With optB88-vdW//r²SCAN+rVV10, we obtain for the reaction Ta(NtBu)(NMe2)3 → C10H26N4Ta* + H* (by C-H scission; Ta(NtBu)(NMe2)3 = (tert-butylimido)tris(dimethylamido)tantalum) at a full inhibitor layer of butanethiol (bound by BuSH → C4H9S* + ½ H2; 6.1 per nm²) on bare W(110) slab (A = 1.48 nm² per cell) (remark: not checked against measurements; from a constrained structure, not a true saddle) an energy of the transition state with respect to the separated reactants of 5.71 eV, an E_TS − E_IS, with the adsorbed state as initial state (IS) of 6.51 eV and a transition-state energy difference between the inhibited and uninhibited surfaces (inhibited − uninhibited, each at its best site) of 8.97 eV.